First-principles data

r2SCAN+rVV10 gives triclinic C₁₃H₁₄N₆O₃ (P1̄, No. 2) a ΔE(VB1–VB2) of 0.01 eV.

r2SCAN+rVV10 predicts that monoclinic Ba₂ScPaS₆ (P2₁/c, No. 14) has a ΔE(VB1–VB2) of 0.00 eV.

r2SCAN+rVV10 gives CsK2TaTe4 (I-42m) a ΔE(VB1–VB2) of 0.14 eV.

r2SCAN+rVV10 gives triclinic C₁₂H₁₃Cl₃N₄O (P1̄, No. 2) a ΔE(VB1–VB2) of 0.01 eV.